Computed values

Mg2Hf3TiO10 (Cm, #8)
functional: DFT (PBEsol)
remark: doubtful
mh* (harmonic average over directions): 1.048 m_0

Zr4Fe2Pt2SbAs3 (C2, #5)
functional: r2SCAN meta-GGA
mh* (harmonic average over directions): 1.127 m_0
mixing energy relative to Zr2FePtSb2 and Zr2FePtAs2 in the I-42d structure: 17.19 meV per atom